{"compound": "C₆H₂F₄O₂", "space_group": "P2₁/c, no. 14", "system": "(010) plane strained biaxially by +2%", "method": "MS1", "mean electron effective mass [m_e]": 0.62}